Calculated properties

compound & space group & theory & remark & energy of mixing from SrBaTi2O6 and PbBaTi2O6 in the P4/mmm structure [meV/atom] \\
\hline
SrPbBa$_{2}$Ti$_{4}$O$_{12}$ & I4/mmm & HSE03 & doubtful: it includes the strain energy of another functional's geometry & -0.069 \\